Calculated properties

Q: What does rev-vdW-DF2//r2SCAN+rVV10 give for the etch reaction CuCl(s) + 2 CNCH3(g) → CuCl(CNCH3)2(g) of bulk CuCl in F-43m (remark: only r2SCAN+rVV10 has a lab check's verdict)?
A: The ΔE_rxn per atom removed (overall reaction) is -0.89 eV.